Task: estimate the r²SCAN+D3(BJ) result for monoclinic Al$_{3}$AgNa$_{2}$O$_{6}$ (No. 15).
Answer: enthalpy of formation -2.57 eV/atom

Task: estimate the PBEsol result for trigonal GaInCu$_{2}$O$_{4}$ (No. 164) (in the unit cell of Cu$_{2}$InAlO$_{4}$).
Answer: B$_{0}$ 179 GPa

Q: What does GW (G0W0 from PBEsol) give for trigonal Mg$_{2}$CaSb$_{2}$ (No. 164) (biaxially strained by +1.5% in the (0001) plane)?
A: The calculated min. direct gap is 1.673 eV.

Task: estimate the GW (G0W0 from PBE) result for AlInGa2O6 (P-3m1) (+1% biaxial strain in the (0001) plane).
Answer: calculated band gap 3.73 eV

Q: What does GFN1-xTB (tight binding) give for lonsdaleite elemental silicon?
A: The elastic modulus C$_{44}$ is 34.59 GPa.

Task: estimate the PBE result for HfTiCN (P3m1).
Answer: atomic volume 11.1 Å³ per atom

Q: What does PBE give for tetragonal barium metatitanate (No. 99) (+1.5% biaxial strain in (001), no Poisson relaxation)?
A: The mean NN distance is 2.106 Å, the smallest first-neighbour distance of titanium is 1.807 Å and the maximum first-shell Ti–neighbour separation r$_{max}$ is 2.038 Å.

Q: What does PBEsol give for wurtzite lithium fluoride (No. 186)?
A: The calculated band gap is 7.59 eV.
When LiF (NaCl structure, Fm-3m) is measured, the band gap is 13.6 eV.

Task: estimate the r²SCAN result for monoclinic Cr$_{4}$Y$_{2}$Sr$_{6}$O$_{15}$ (No. 5).
Answer: magnetic moment per atom 0.00 μ_B/atom

Task: estimate the HSE06@PBE result for a sheet of germanium(II) selenide (biaxial strain ε$_{∥}$ = +0.8%).
Answer: ionization energy 4.54 eV

Q: What does PBE give for tetragonal copper manganese tin sulfide (No. 82)?
A: The theoretical density is 4.286 g/cc, the mean NN distance is 2.354 Å, the a-axis lattice constant is 5.488 Å, the lattice parameter c is 11.04 Å and the average nearest-neighbor distance at the 4-coordinate Mn site is 2.400 Å.
In the lab, Cu2MnSnS4 (tetragonal, I-42m) shows a density of 4.343 g/cm³ (X-ray density).

Task: estimate the PET-OMat-S+D3(BJ) (machine-learned potential) result for In2Ga4AlSb7 (Imm2).
Answer: enthalpy of formation -0.06 eV/atom

Task: estimate the mBJ result for tetragonal Zr$_{2}$PbSrO$_{6}$ (No. 121) (biaxially strained by +3% in the (001) plane) (remark: doubtful).
Answer: direction-averaged hole mass m$_{h}$ (harmonic mean) 1.808 m₀

Q: What does rSCAN give for monoclinic ordered InP$_{0.5}$As$_{0.5}$ (No. 8)?
A: The calculated min. direct gap is 0.498 eV.

Task: estimate the PBEsol result for orthorhombic Al$_{2}$YLuO$_{6}$ (No. 51) (ordered Pmma structure with 33% unlike-atom pairs).
Answer: configurational energy (Imm2 ordering taken as zero) 0.967 meV/atom

Task: estimate the MACE-MPA-0 (machine-learned potential) result for Sn3Si2 (R3m).
Answer: atomic volume 28.8 Å³ per atom